Calculated properties

O adatom on a freestanding 1T-phase PtS2 monolayer
functional: dielectric-dependent range-separated hybrid r2SCAN
remark: the defect holds the carrier little better than the perfect sheet does; a charge is only barely stable; such values missed their lab check
acceptor level (-1/0) above E_v: 3.02 eV
acceptor level (-1/0) below E_c: 0.14 eV
vacuum-referenced (0/-1) charge transition level: -4.25 eV

gaseous Ga(NHMe)3⁺, doublet, cation of: tris(methylamido)gallium
functional: ωB97X-D3(BJ)
shortest center-to-ligand Ga-N distance: 1.781 Å
longest Ga–N distance from the central atom to a ligand: 1.992 Å
smallest N–Ga–N valence angle: 109 °
widest N–Ga–N angle: 141 °

θ-Al2O3 in C2/m, Ge migration by the interstitial mechanism, path: the lowest for long-range travel along one line, charge 0
functional: PBEsol
remark: not checked against measurements
lowest principal value of the migration dipole tensor, P_saddle − ⟨P_ground⟩ with the ground state averaged over its orientations (positive when it dilates the lattice): -7.9 eV
second-largest eigenvalue of the migration dipole tensor P_sad − ⟨P_gs⟩, ground state averaged over its orientations, positive sign for dilation: -5.3 eV
max. principal value of the migration dipole tensor, transition state minus orientational average of the ground state (> 0 for expansion): 6.3 eV

isolated neutral Mg–Ca atom pair, lowest state found, E(AB) − E(A) − E(B)
functional: scalar-relativistic MP2
remark: not checked against measurements
potential energy of interaction with the atoms 0.9 Å apart: 105.0 eV
potential energy of interaction with the atoms 1 Å apart: 75.25 eV
potential energy of interaction with the atoms 1.1 Å apart: 53.14 eV
potential energy of interaction with the atoms 1.2 Å apart: 37.22 eV
potential energy of interaction with the atoms 1.3 Å apart: 26.27 eV
potential energy of interaction with the atoms 2 Å apart: 4.967 eV

AlCl3 adsorbed on Mo(110)
functional: optB88-vdW//rev-vdW-DF2
remark: the same calculation in rev-vdW-DF2 missed its lab check on binding energies; some starts fell apart, so it may be short-lived
harmonic-oscillator adsorption free energy at 10 Pa, 200 °C: -1.20 eV
harmonic-oscillator adsorption free energy at 10 Pa, 300 °C: -0.95 eV
harmonic-oscillator adsorption free energy at 10 Pa, 400 °C: -0.71 eV

substitutional F at the O site in a-InGaZnO with In:Ga:Zn = 3:1:1, site-averaged value
functional: HSE06
remark: a learned potential made the glass; not checked against measurements; the sites that gave a value needn't be typical
energy of the oxygen vacancy filling reaction with half a molecule of F2 (defect charge 0 unfilled and +1 filled, Fermi level at the conduction band minimum, negative if favoured): -4.67 eV
energy of the oxygen vacancy filling reaction with half a molecule of F2 (defect charge +2 unfilled and +1 filled, Fermi level at the conduction band minimum, negative if favoured): -4.15 eV

isolated neutral V–Mn atom pair, lowest-lying state found, taken as positive with the positive pole at Mn
functional: scalar-relativistic r2SCAN
electric dipole moment μ(r = 1.1 Å): -1.12 D
electric dipole moment μ(r = 1.2 Å): -0.90 D
electric dipole moment μ(r = 1.3 Å): -0.79 D
electric dipole moment μ(r = 1.4 Å): -0.76 D
electric dipole moment μ(r = 1.5 Å): -0.79 D
electric dipole moment μ(r = 1.6 Å): -0.92 D

decomposition of surface-bound SiCl2CH3 to surface-bound SiClCH3 and chlorine adatom on W(110)
functional: r2SCAN+rVV10//rev-vdW-DF2
remark: the same calculation in rev-vdW-DF2 missed its lab check; further bonds break past the saddle
energy barrier for the surface reaction from the adsorbed initial state: 0.08 eV

pseudomorphic Os overlayer on Pd(110)
functional: r2SCAN+rVV10
remark: this method missed its lab check on wetting; the program warned about an electronic state; the slab's magnetism may be an artefact
energy per atom to add ML 1, referenced to strain-free bulk metal (negative if wetting): 1.89 eV
layer 2 addition energy per atom, relative to the equilibrium bulk metal: -0.25 eV
layer 3 addition energy per atom, relative to the equilibrium bulk metal: 0.36 eV
first-monolayer wetting energy per unit area relative to the bulk metal (negative = wetting): 2.83 J m-2
binding energy per atom of the first monolayer relative to free atoms (positive = bound): 6.67 eV
energy of the substrate-capped first monolayer relative to the uncapped overlayer, per film atom: -0.86 eV

freestanding (101)-oriented HfO2 thin film 8 cation layers thick, cut from the ferroelectric orthorhombic Pca2_1 phase, polarization along c, 1 F⁻ adsorbed on the positive surface and 1 O replaced by F on the negative surface per 36 Å² cell
functional: HSE06 on r2SCAN+rVV10 geometries
remark: this method missed its lab check; the k-mesh can miss a band edge
E_vac − E_VBM(bulk) at the positive polar surface: 7.83 eV
bulk-referenced ionization potential of the negatively polarized surface: 8.41 eV

amorphous indium-gallium oxide (1:5 In:Ga), H atom (neighbours Ga at 1.65 Å (which has 4 O), In at 2.04 Å (5 O); nearest O at 2.53 and 2.54 Å) at an O vacancy holding one H (charge 0; as H on metal; the missing O was bonded to 1 In and 3 Ga; nearest metals Ga at 1.9 Å, Ga at 2.1 Å, In at 2.3 Å, Ga at 2.3 Å and In at 3.5 Å)
functional: LAK on r2SCAN geometries
remark: not checked against measurements; a learned potential made the glass; it may ionize in a larger cell; this form is never the stable one in HSE06
isotropic hyperfine constant A_iso of ¹H: 53.2 MHz
smallest-magnitude eigenvalue of the ¹H hyperfine matrix: 50.0 MHz
¹H hyperfine coupling tensor principal component (intermediate in magnitude): 51.4 MHz
principal hyperfine parameter A_ii of ¹H (largest in magnitude): 58.3 MHz

Si(110):H, reaction GeH2(g) + H* → GeH3* (insertion in a surface bond) at a surface Si atom, lateral cell area of 1.25 nm²
functional: RPBE//r2SCAN+rVV10
remark: not checked against measurements
ΔE_ads before reaction (negative if bound): -0.35 eV
reaction energy relative to the separated reactants: -1.48 eV